{"compound": "InGaZnO4 in the amorphous state", "system": "Zn atom (bonded to 4 O; to 5 O without the defect; 2.44 Å from the defect) at an O vacancy holding two H (charge +2; as one H on metal and a hydroxyl; the missing O was bonded to 3 In and 1 Zn; nearest metals In at 2.0 Å, In at 2.3 Å, In at 2.4 Å, Zn at 2.4 Å and Zn at 3.0 Å)", "method": "r2SCAN meta-GGA", "remark": "not checked against measurements; a learned potential made the glass; without the cell's charged background, about 0.2 eV higher per unit of positive charge; with the core hole its sign may differ", "initial-state Zn 1s binding-energy shift (relative to its element's mean in the defect-free film) [eV]": 0.54, "initial-state Zn 1s binding-energy shift (relative to the same atom without the defect) [eV]": 0.52}
{"compound": "a-InGaZnO (In:Ga:Zn = 5:1:6)", "system": "Zn atom (bonded to 4 O; 3.39 Å from the defect) at interstitial H (charge -1; as H on metal; nearest metals Zn at 1.9 Å, In at 2.0 Å, In at 2.2 Å, Zn at 3.2 Å and Ga at 3.3 Å)", "method": "r2SCAN meta-GGA", "remark": "not checked against measurements; a learned potential made the glass; usually not the lowest form at this charge; without the cell's charged background, about 0.2 eV higher per unit of positive charge; with the core hole its sign may differ", "initial-state Zn 1s binding-energy shift (relative to its element's mean in the defect-free film) [eV]": 0.17, "initial-state Zn 1s binding-energy shift (relative to the same atom without the defect) [eV]": -0.02}
{"compound": "amorphous In-Ga-Zn oxide (In:Ga:Zn = 1:3:6)", "system": "Zn atom (bonded to 4 O; 3.49 Å from the defect) at interstitial H (charge -1; as H on metal; nearest metals Ga at 1.6 Å, Zn at 1.9 Å, Ga at 2.5 Å, Zn at 3.2 Å and Zn at 3.5 Å)", "method": "r2SCAN meta-GGA", "remark": "not checked against measurements; a learned potential made the glass; usually not the lowest form at this charge; without the cell's charged background, about 0.2 eV higher per unit of positive charge; with the core hole its sign may differ", "initial-state Zn 1s binding-energy shift (relative to its element's mean in the defect-free film) [eV]": 0.31, "initial-state Zn 1s binding-energy shift (relative to the same atom without the defect) [eV]": -0.22}
{"compound": "amorphous In-Zn oxide (In:Zn = 1:3)", "system": "Zn atom (neighbours O at 1.97, 1.99 and 2.03 Å; H at 1.59 Å; nearest metal Zn at 2.75 Å; 1.59 Å from the defect) at an O vacancy holding one H (charge -1; as H on metal; the missing O was bonded to 1 In and 3 Zn; nearest metals Zn at 1.5 Å, Zn at 1.7 Å, Zn at 1.8 Å, Zn at 2.6 Å and Zn at 2.9 Å)", "method": "r2SCAN meta-GGA", "remark": "not checked against measurements; a learned potential made the glass; metals trap two of the electrons, and in HSE06 such forms are almost never as stable as charge +1; without the cell's charged background, about 0.2 eV higher per unit of positive charge; with the core hole its sign may differ", "initial-state Zn 1s binding-energy shift (relative to its element's mean in the defect-free film) [eV]": 0.19, "initial-state Zn 1s binding-energy shift (relative to the same atom without the defect) [eV]": 0.33}
{"compound": "amorphous InZnO_x (In/Zn = 1/1)", "system": "Zn atom (bonded to 5 O; 3.99 Å from the defect) at an O vacancy holding one H (charge +1; as H on metal; the missing O was bonded to 3 In and 1 Zn; nearest metals Zn at 1.9 Å, In at 2.2 Å, In at 2.6 Å, In at 2.7 Å and Zn at 2.7 Å)", "method": "r2SCAN meta-GGA", "remark": "not checked against measurements; a learned potential made the glass; without the cell's charged background, about 0.2 eV higher per unit of positive charge; with the core hole its sign may differ", "initial-state Zn 1s binding-energy shift (relative to its element's mean in the defect-free film) [eV]": -0.28, "initial-state Zn 1s binding-energy shift (relative to the same atom without the defect) [eV]": -0.03}
{"compound": "a-InGaZnO (In:Ga:Zn = 3:1:2)", "system": "Zn atom (bonded to 4 O; 2.51 Å from the defect) at an O vacancy (charge +2; the missing O was bonded to 1 In and 3 Zn; nearest metals Zn at 2.2 Å, In at 2.3 Å, Zn at 2.5 Å, Zn at 2.5 Å and Zn at 3.4 Å)", "method": "r2SCAN meta-GGA", "remark": "not checked against measurements; a learned potential made the glass; without the cell's charged background, about 0.2 eV higher per unit of positive charge; with the core hole its sign may differ", "initial-state Zn 1s binding-energy shift (relative to its element's mean in the defect-free film) [eV]": 0.60, "initial-state Zn 1s binding-energy shift (relative to the same atom without the defect) [eV]": 0.69}